{"formula": "free-standing brookite TiO2(001) slab with 2 cation layers", "case": "hkl relative to a 9.2 Å × 5.4 Å × 5.1 Å cell, unpassivated", "xc": "r2SCAN+rVV10", "remark": "not checked against measurements; the film left that phase as it relaxed, and what it became depends on the search", "out-of-plane distance between metal-ion layers 1 and 2, numbered from each free surface and averaged over the two [angstrom]": 3.146}
{"formula": "a free-standing (101) film of 12 cation layers cut from polar orthorhombic (Pca21) Hf0.5Zr0.5O2", "case": "polar axis c, Hf and Zr in alternate planes, bare", "xc": "r2SCAN+rVV10", "remark": "not checked against measurements; it may have no barrier to the lower form; only metastable", "out-of-plane distance between metal-ion layers 1 and 2, numbered from the positively poled face [angstrom]": 1.346, "out-of-plane distance between metal-ion layers 2 and 3, numbered from the positively poled face [angstrom]": 2.061, "out-of-plane distance between metal-ion layers 3 and 4, numbered from the positively poled face [angstrom]": 1.715, "out-of-plane distance between metal-ion layers 4 and 5, numbered from the positively poled face [angstrom]": 1.850, "out-of-plane distance between metal-ion layers 5 and 6, numbered from the positively poled face [angstrom]": 1.831, "out-of-plane distance between metal-ion layers 6 and 7, numbered from the positively poled face [angstrom]": 1.836}
{"formula": "freestanding ZrO2 membrane with (001) faces and 6 cation layers, derived from the polar oIII polymorph (Pca2_1)", "case": "bulk polarization along c, 1×2 supercell, F⁻ bound to the positive termination and F in place of O on the negative one, 3 of each per 53 Å² cell", "xc": "r2SCAN+rVV10", "remark": "not checked against measurements", "out-of-plane distance between metal-ion layers 1 and 2, numbered from the positively poled face [angstrom]": 2.537, "out-of-plane distance between metal-ion layers 2 and 3, numbered from the positively poled face [angstrom]": 2.546, "out-of-plane distance between metal-ion layers 3 and 4, numbered from the positively poled face [angstrom]": 2.545, "out-of-plane distance between metal-ion layers 4 and 5, numbered from the positively poled face [angstrom]": 2.555, "out-of-plane distance between metal-ion layers 5 and 6, numbered from the positively poled face [angstrom]": 2.553}
{"formula": "free-standing (010) slab of monoclinic (P21/c) HfO2 with 6 cation layers", "case": "HF adsorbed on both faces, 2 per 26 Å² on each", "xc": "r2SCAN+rVV10", "remark": "not checked against measurements", "out-of-plane distance between metal-ion layers 1 and 2, numbered from each free surface and averaged over the two [angstrom]": 2.591, "out-of-plane distance between metal-ion layers 2 and 3, numbered from each free surface and averaged over the two [angstrom]": 2.594, "out-of-plane distance between metal-ion layers 3 and 4, numbered from each free surface and averaged over the two [angstrom]": 2.590}
{"formula": "a free-standing (110) film of 10 cation layers cut from rock salt (Fm-3m) MgO", "case": "2×2 cell, with 1 NH3 taken up on each face per 50 Å² cell", "xc": "r2SCAN+rVV10", "remark": "not checked against measurements", "out-of-plane distance between metal-ion layers 1 and 2, numbered from each free surface and averaged over the two [angstrom]": 1.355, "out-of-plane distance between metal-ion layers 2 and 3, numbered from each free surface and averaged over the two [angstrom]": 1.541, "out-of-plane distance between metal-ion layers 3 and 4, numbered from each free surface and averaged over the two [angstrom]": 1.458, "out-of-plane distance between metal-ion layers 4 and 5, numbered from each free surface and averaged over the two [angstrom]": 1.491, "out-of-plane distance between metal-ion layers 5 and 6, numbered from each free surface and averaged over the two [angstrom]": 1.473}
{"formula": "free-standing (110) film of 14 cation layers cut from zinc blende (F-43m) ZnO", "case": "hkl relative to a 4.5 Å × 4.5 Å × 4.5 Å cell, unpassivated", "xc": "r2SCAN+rVV10", "remark": "not checked against measurements", "out-of-plane distance between metal-ion layers 1 and 2, numbered from each free surface and averaged over the two [angstrom]": 1.330, "out-of-plane distance between metal-ion layers 2 and 3, numbered from each free surface and averaged over the two [angstrom]": 1.677, "out-of-plane distance between metal-ion layers 3 and 4, numbered from each free surface and averaged over the two [angstrom]": 1.579, "out-of-plane distance between metal-ion layers 4 and 5, numbered from each free surface and averaged over the two [angstrom]": 1.621, "out-of-plane distance between metal-ion layers 5 and 6, numbered from each free surface and averaged over the two [angstrom]": 1.601, "out-of-plane distance between metal-ion layers 6 and 7, numbered from each free surface and averaged over the two [angstrom]": 1.611}
{"formula": "a free-standing (100) film of 6 cation layers cut from body-centred tetragonal (P42/mnm) GaN", "case": "indexed on a 5.5 × 5.5 × 3.2 Å cell, bare", "xc": "r2SCAN+rVV10", "remark": "not checked against measurements", "out-of-plane distance between metal-ion layers 1 and 2, numbered from each free surface and averaged over the two [angstrom]": 2.620, "out-of-plane distance between metal-ion layers 2 and 3, numbered from each free surface and averaged over the two [angstrom]": 2.708, "out-of-plane distance between metal-ion layers 3 and 4, numbered from each free surface and averaged over the two [angstrom]": 2.721}